Compound; Space group; System; Functional; Result
Ni₂W; P6/mmm; (101̄0) facet, thickness t = 3.5 Å; GGA-PBEsol; magnetic moment 0.50 μB per atom
SSe₇Ta₂W₂; P3m1; neutral Ta vacancy (V_Ta) (site 2 of 2), supercell size: 48 atoms; HSE06+D3(BJ); density of states within about 0.4 eV of the Fermi level 0.249 states/eV per atom
As₃K₂Mo₃; P6̄m2; vanadium at the Mo position (site 2 of 2), 1-in-12 replacement; BEEF-vdW; density of states within about 0.4 eV of the Fermi level 0.514 states/eV per atom
CoO₆Pt₂; -; thin (101̄0)-oriented layer, thickness ≈ 13 Å, indices referred to the ordered cell; BEEF-vdW; magnetic moment 0.33 μB per atom